Calculated properties

The band of the scissor of NH2 bonded to Si (the lower in wavenumber of 2 such; 4 modes per cell) on α-cristobalite SiO2(101) surface with 4.9 NH2/nm² (cell area 1.6 nm²) was studied in r²SCAN+rVV10 (remark: not checked against measurements; one of several forms of this termination), where its infrared intensity (per cell, field normal to the surface) equals 100 km/mol. The band of the rock of CH3 bonded to Si (mixed with the wag of SiH2 bonded to C and Si; 2 modes per cell) at the reacting site after the step SiH3CH3(g) → SiH2CH3* + H* (at the two atoms of one dimer (bare Si and bare Si)) on bare Si(001) slab with the (2×1) reconstruction (cell area 2.4 nm²) was studied in GGA-PBEsol (remark: not checked against measurements; the product may have lower forms), where its infrared intensity (per cell, field normal to the surface) equals 97 km/mol.